Calculated properties

SiH4(ads) → SiH3(ads) + H(ads) on NbSi2(10-12) (Si termination, Nb precoverage 16.9 nm⁻²) (cell cross-section 1.53 nm^2) was studied in rev-vdW-DF2 (remark: this method missed its lab check on clean surfaces' barriers; the surface itself rearranges; the layer rearranges into a lower form than its reference; an adsorbed state may be short-lived; it may split as it lands; counts from the reactant's rearranged layer; the layer is metastable), where its activation barrier from the adsorbed reactant equals 0.01 eV.
Within HSE06 on r²SCAN geometries, C substituting for Ga at the As core of the Lomer edge dislocation in cubic GaAs [F-43m] (Burgers vector 1/2⟨110⟩, line along ⟨110⟩, glide plane (001), core structure: 5/7 ring, one defect per 16.0 Å of line) (remark: not checked against measurements; the crystal between the cell's cores is strongly sheared) is found to have a most stable charge state (at the core, Fermi level 47% of the way up the gap) of 1 e, a most stable charge state (in the bulk, Fermi level 47% of the way up the gap) of 1 e, a transition level above the bulk valence band (+1/0, in the bulk) of 1.20 eV and a transition level above the bulk valence band (0/-1, in the bulk) of 1.21 eV.
a Zn monomer on Pd(111) was studied in r²SCAN+rVV10 (remark: this method missed its lab check on barriers; the slab's magnetism may be an artefact), where its hopping diffusion barrier in the easiest direction equals 0.131 eV.
Within LAK on r²SCAN geometries, a Ga atom (bonded to 5 O; 3.53 Å from the defect) at interstitial H (charge -1; as H on metal; nearest metals Ga at 1.5 Å, Ga at 2.2 Å, Ga at 2.6 Å, Ga at 3.2 Å and Ga at 3.3 Å) in amorphous ternary oxide containing indium and gallium in a mole ratio of 1 to 5 (remark: such values missed their lab check; a learned potential made the glass; usually not the lowest form at this charge) is found to have a quadrupole coupling C_Q of ⁷¹Ga of -11.8 MHz.
Within PBEsol on HSE06 geometries, the complex formed by Si substituting for Al and Ge substituting for Al in alpha-Al2O3 [R-3c] (charge -1, spin 1/2, about C3 symmetry, nucleus: O with 1 Si at 1.77 Å and 2 Al at 1.81 to 1.84 Å, 2.77 Å from the atom with the most spin, mean of 3 alike) (remark: this charge is never the stable one) is found to have an isotropic ¹⁷O hyperfine coupling a of -25.9 MHz, an axial ¹⁷O hyperfine coupling b (A∥ = a + 2b) of -3.97 MHz, a quadrupole coupling eQVzz/h of ¹⁷O of 4.45 MHz and a net spin on the atom (in its Voronoi cell) of 0.040 electrons.
Within harmonic transition-state theory on rev-vdW-DF2, TaBr5(ads) → TaBr4(ads) + Br(ads) on TaSi2(10-12) (Si termination, I precoverage 6.5 nm⁻²) (cell cross-section 1.53 nm^2) (remark: this method missed its lab check on clean surfaces' barriers; the surface itself rearranges; the layer rearranges into a higher form than its reference, and a lower one may exist; the search may have missed a lower arrangement of the layer; only an estimate, as no saddle converged; may be too fast, as any rise to the separated fragments isn't counted) is found to have a log10 of the reaction probability per collision from the gas (300 °C, if the layer doesn't block it) of -13.4.
An O atom (bonded to 2 Ga and 2 Zn; 3.05 Å from the defect) at an O vacancy (charge 0; the missing O was bonded to 1 Ga and 2 Zn; nearest metals Ga at 1.4 Å, Zn at 1.5 Å, Zn at 1.8 Å, Ga at 3.3 Å and Ga at 3.4 Å) in amorphous Ga-Zn oxide (Ga:Zn = 1:1) was studied in HSE06 on r²SCAN geometries (remark: such values missed their lab check; a learned potential made the glass), where its quadrupole coupling C_Q of ¹⁷O equals -3.33 MHz.
AlH(CH3)* → Al(CH3)* + H* on the Al-terminated D0₂₃ ZrAl3(110) surface was studied in harmonic transition-state theory on rev-vdW-DF2 (remark: this method missed its lab check on barriers), where its log10 of the forward rate constant in s⁻¹ (200 °C) equals 11.4, its log10 of the forward rate constant in s⁻¹ (300 °C) equals 11.8, its log10 of the forward rate constant in s⁻¹ (400 °C) equals 12.1 and its log10 of the backward rate constant in s⁻¹ (300 °C, per site at unit coverages) equals 11.9.
An ordered alloy with Ag on 1 of 16 Cu sites in Cu [Fm-3m] (neutral Cu15Ag cell of symmetry Im-3m, in tension along [110], other stresses relaxed) was studied in PBEsol, where its true tensile stress (at 10% tensile strain) equals 4.31 GPa.
atomic ruthenium at the coherent boundary between (111)-oriented Cu and two-layer h-BN (Γ = 1/0.66 atoms/nm², 1:1 interface supercell, twisted by 0°, BN lattice strained 0.7% and 0.7%) was studied in r²SCAN+rVV10 (remark: not checked against measurements; an idealized interface, with no sites tried inside the BN), where its free-surface segregation energy from a substitutional site in bulk Cu (negative if bound) (solute on the Cu fracture surface) equals 0.16 eV.
P on In's site (charge +2; 0.4 Å into the InP from the interface; nearest its centre are P at 0.0 Å, O at 1.5 Å and O at 1.5 Å) in a stack of Al2O3 on In-terminated InP(001) was studied in PBEsol on HSE06 geometries (remark: atoms' shifts narrowly missed their lab check; one small model of the interface; includes a wider rearrangement of the stack; atoms move off their sites), where its initial-state O 1s binding-energy shift caused by the defect (one atom 3.8 Å from the defect's centre) equals 0.77 eV, its initial-state P 2p binding-energy shift caused by the defect (one atom 4.0 Å from the defect's centre) equals -0.22 eV, its initial-state O 1s binding-energy shift caused by the defect (one atom 4.1 Å from the defect's centre) equals 1.38 eV and its initial-state O 1s binding-energy shift caused by the defect (one atom 4.2 Å from the defect's centre) equals 0.20 eV.
the ligand exchange [Ge(OH)6]²⁻ + C4H6O5 → [Ge(C4H3O5)(OH)3]²⁻ + 3 H2O in water (ligand, in any protonation state: L-malate) was studied in r²SCAN-D4/SMD//B3LYP-D4 with no outer waters (remark: not checked against measurements, and ωB97M-V/SMD's mean absolute error on binding constants is 9.3 log units), where its log10 of the equilibrium constant at 25 °C equals 24.7.
the reaction RuCp2* → Ru(cyclo[CCHCHCHCH])(Cp)* + H* on Ru(0001) precovered with 3.8 CO per nm² (cell cross-section 1.59 nm^2) was studied in r²SCAN+rVV10//rev-vdW-DF2 (remark: the same calculation in rev-vdW-DF2 missed its lab check on clean surfaces' barriers; any barrier to entering the layer is left out), where its energy of the transition state relative to the gas-phase reactant equals -1.41 eV.
Within HSE06, Hf on Mo's site beside an adatom of H in free-standing monolayer 2H-MoTe2 (remark: the same atoms are lower as another defect; such values missed their lab check) is found to have a transition level above valence band (+1/0) of -0.09 eV, a transition level below conduction band (+1/0) of 1.66 eV, a transition level relative to the vacuum level (+1/0) of -5.31 eV, a transition level above valence band (0/-1) of 0.62 eV, a transition level below conduction band (0/-1) of 0.95 eV and a transition level relative to the vacuum level (0/-1) of -4.60 eV.
Within ωB97M-V/SMD//B3LYP-D4, water-induced Si-C bond scission in the Si(OH)3-CH2Si(OH)3 cluster model of SiC or SiCO in aqueous solution (neat H₂O, associative path, 3 added explicit H₂O) (remark: this method missed its lab check) is found to have a gas-phase electronic part of the Gibbs energy barrier at 25 °C of 110.1 kJ/mol, a continuum solvation part of the Gibbs energy barrier at 25 °C of 2.6 kJ/mol, a zero-point part of the Gibbs energy barrier at 25 °C of 7.2 kJ/mol, a thermal enthalpy part of the Gibbs energy barrier at 25 °C of -5.1 kJ/mol and an entropic (-TΔS) part of the Gibbs energy barrier at 25 °C of 57.2 kJ/mol.
SiCl3* on Si-terminated NiSi2(111) precovered with 13.0 Si*/nm² (cell cross-section 1.15 nm^2) was studied in r²SCAN+rVV10//rev-vdW-DF2 (remark: the same calculation in rev-vdW-DF2 missed its lab check on clean surfaces; the surface itself rearranges), where its formation energy (against HCl(g), SiH4(g) and H2(g)) equals -3.54 eV and its change in adsorption energy from the clean surface (positive if weaker) equals -0.04 eV.
The Te recoil in Sb2Te3 (tetradymite structure, site with 6 Sb neighbours, 140 atoms, T = 0 K, r2SCAN+rVV10 lattice, knock-on along [0.09 0.91 -1 -0.23] at 41° to the closest bond direction, path passing 0.9 Å from the Te atom 4.3 Å ahead, one run, E_PKA = 17.2 eV) was studied in r²SCAN molecular dynamics, where its number of vacant Sb sites left equals 0.00, its number of vacant Te sites left equals 1, its number of atoms left out of place (interstitial, shifted or on another element's site) equals 3, its number of atoms that took a like atom's site equals 1 and its final distance of the struck atom from its site equals 3.9 Å.
interstitial Rh in a-SiOₓ with stoichiometry parameter x = 1.5 (EF at midgap) was studied in PBEsol on r²SCAN geometries (remark: not checked against measurements; the glass is a bond-switching model; no lower charge was tried), where its most stable charge state equals -1 e.
an extra Ni atom in amorphous Al2SiO5 (charge -1, mean over cells' lowest sites) was studied in r2SCAN (remark: this method missed its lab check; a learned potential made the glass), where its distance from Ni to its nearest atom equals 2.12 Å.
Within r²SCAN+rVV10, the band of the antisymmetric Ti-N stretch of N bonded to Mo and five Ti (mixed with the N-Mo stretch of Mo bonded to Cl, N and two O; the higher in wavenumber of 2 such; one mode per cell) at the reacting site after the step MoO2Cl2 → MoO2Cl* + Cl* on TiN(100), clean surface (supercell cross-section 1.2 nm²) (remark: such values missed their lab check in r2SCAN+rVV10; the product may have lower forms) is found to have a harmonic wavenumber of 613 cm-1.
Within harmonic transition-state theory on optB88-vdW//rev-vdW-DF2, the dissociation of adsorbed MoO2Cl2 into adsorbed MoOCl2 and O on C2H5-precovered Mo(110) (3.6 C2H5 per nm²) (cell cross-section 1.12 nm^2) (remark: the same calculation in rev-vdW-DF2 missed its lab check on clean surfaces' barriers; the layer rearranges into a higher form than its reference, and a lower one may exist; may be too fast, as any rise to the separated fragments isn't counted) is found to have a log10 of the reaction probability per collision from the gas (300 °C, if the layer doesn't block it) of 0.0.
A surface Zr atom (bonded to 6 O, and to N of the adsorbate; 0.9 Å below the adsorbate-free surface's top heavy atom; one of 2 alike) beside intact adsorbed SiH(NMe2)3 on clean (-111) face of ZrO2 in the monoclinic phase (at a coverage of 0.75/nm²) was studied in r²SCAN+rVV10, where its shortest bond length Zr-O equals 2.09 Å, its longest bond length Zr-O equals 2.32 Å and its bond length Zr-N (to the adsorbate) equals 2.27 Å.
Within r²SCAN on r²SCAN+rVV10 geometries, a surface Si atom (bonded to Si and 2 Ti, and to O and C of the adsorbate; 0.2 Å below the adsorbate-free surface's top heavy atom) beside reacted Mo(CO)6 (split into C6MoO5 (on Si and Ti) and O (on Si and Ti)) on TiSi2(001) (Strukturbericht C54, clean surface) (at a coverage of 0.64/nm²) (remark: the thin slab distorts; the surface is metastable, as it has a lower form; other products may be lower) is found to have a Bader charge of Si (ground state) of 1.06 e and a Bader charge of Si (with the core hole, counting its charge) of 0.40 e.
Within LAK on r²SCAN geometries, a Ga atom (bonded to 4 O; 3.80 Å from the defect) at an O vacancy with one H 4.4 Å away (charge -1; as H on metal; the missing O was bonded to 3 In; the metals nearest to the vacant site are In at 1.5 Å, In at 2.2 Å, Ga at 2.5 Å, In at 2.7 Å and In at 3.5 Å) in amorphous In-Ga-Zn oxide (In:Ga:Zn = 3:1:2) (remark: such values missed their lab check; a learned potential made the glass; it may ionize in a larger cell; metals trap two of the electrons, and in HSE06 such forms are almost never as stable as charge +1; includes a lasting rearrangement of the glass; the sign means little, as η is near 1) is found to have a quadrupole coupling C_Q of ⁷¹Ga of 17.9 MHz.
F on O's site next to S on O's site in monoclinic HfO2 [P21/c] (in its lowest form at each charge) was studied in HSE06 (remark: the pair may not be bound; not checked against measurements), where its relaxation volume (charge +3, Fermi level at the valence band top) equals 8.9 Å³, its relaxation volume (charge +3, Fermi level at the conduction band bottom) equals 9.1 Å³, its slope of the formation energy with tensile biaxial strain in the (001) plane (charge +3, Fermi level at the valence band top) equals -176 meV/% and its slope of the formation energy with tensile strain under uniaxial stress along [100] (charge +3, Fermi level at the valence band top) equals 9 meV/%.
Within r²SCAN+rVV10 on rescaled r²SCAN geometries, I trapped at a vacancy of Al in TiAl3 [I4/mmm] (the lowest of the inequivalent Al sites) (remark: not checked against measurements; the lowest interstitial has a host atom off its site, which may take a high barrier to reach; a lower, broken-up form of the interstitial isn't counted; includes the vacancy's move to another kind of site) is found to have a log10 of the vacancies per host atom needed to trap half of the I (100 °C) of -75.2, a log10 of the vacancies per host atom needed to trap half of the I (400 °C) of -41.8 and a log10 of the vacancies per host atom needed to trap half of the I (800 °C) of -26.3.
The complex formed by vanadium at an interstitial site and a substitutional Au impurity in diamond cubic Si (charge +2, spin 1, about C2v symmetry, nucleus: Si with 3 Si at 2.35 to 2.39 Å, 1 V at 2.45 Å and 1 Au at 2.48 Å, 2.45 Å from the atom with the most spin, mean of 2 alike) was studied in HSE06 (remark: the isotropic part lacks core polarization), where its isotropic ²⁹Si hyperfine coupling a equals 46.4 MHz and its axial ²⁹Si hyperfine coupling b (A∥ = a + 2b) equals 8.88 MHz.
diffusion of the interstitial H along the coincidence interface of tetragonal MoSi2(110) with N-terminated TiN(111) (4:9 supercell match, relative rotation 0.1°, with the strain (0.9% and 0.6%) applied to TiN) was studied in PBEsol (remark: the same calculation in r2SCAN missed its lab check; an idealized interface), where its segregation energy from the same defect in bulk MoSi2 (negative if bound) equals -1.32 eV.
the reaction Ru(Me-amd)2(CO)2* + H* → Ru(Me-amd)(CO)2* + HMe-amd* on Al/Ru-terminated RuAl(110) (HMe-amd: N,N'-dimethylacetamidine, Me-amd: N,N'-dimethylacetamidinate) was studied in harmonic transition-state theory on rev-vdW-DF2 (remark: this method missed its lab check on barriers; only an estimate, as no saddle converged), where its log10 of the forward rate constant in s⁻¹ (200 °C, per site at unit coverages) equals 3.2, its log10 of the forward rate constant in s⁻¹ (300 °C, per site at unit coverages) equals 5.2, its log10 of the forward rate constant in s⁻¹ (400 °C, per site at unit coverages) equals 6.7 and its log10 of the backward rate constant in s⁻¹ (300 °C, per site at unit coverages) equals 2.1.
The band of the O-H stretch of weakly hydrogen-bonded OH bonded to Si (2 modes per cell) at the reacting site before the step O-HfCl3* + N2H4 → O-HfCl2(NHNH2)* + HCl (earlier: HfCl4 binds at O-H and loses Cl as HCl) on SiO2(101) (α-cristobalite, 4.9 single silanols/nm²) (supercell cross-section 1.6 nm²) was studied in r²SCAN+rVV10 (remark: such values missed their lab check in r2SCAN+rVV10), where its harmonic wavenumber of the band's lowest mode equals 3776 cm-1 and its harmonic wavenumber of the band's highest mode equals 3783 cm-1.
Rh substituting for Al in cubic ordered Ga0.875Al0.125As [F-43m] (ordered alloy) was studied in r²SCAN with HSE06 band edges (remark: a lower state may be missing; such peaks were too low in GaN), where its emission peak if radiative (hole capture at charge -1) equals 0.77 eV.
gaseous La(OH) (name: hydroxolanthanum) was studied in G0W0@ωB97X-D3(BJ)//ωB97X-D3(BJ) (remark: not checked against measurements), where its binding energy of occupied level 1 (counted from the highest, with levels of like energy grouped) equals 5.4 eV, its binding energy of occupied level 2 (counted from the highest, with levels of like energy grouped) equals 11.7 eV, its binding energy of occupied level 3 (counted from the highest, with levels of like energy grouped) equals 15.7 eV, its binding energy of occupied level 4 (counted from the highest, with levels of like energy grouped) equals 25.9 eV, its binding energy of occupied level 5 (counted from the highest, with levels of like energy grouped) equals 26.6 eV and its binding energy of occupied level 6 (counted from the highest, with levels of like energy grouped) equals 30.4 eV.